Crystal  Symmetry  Case  Functional  Density of states within about 0.4 eV of the Fermi energy [states/eV per atom]  Electron spin polarization in an energy window around E_F [%]  Total magnetic moment per cell [μB]  Maximum site-projected spin moment [μB]
HfMnIr2Co2Al2  P-4m2  point defect In(Al) (8-fold site), 1 out of 8  PBEsol  0.307  47.98  20.01  3.153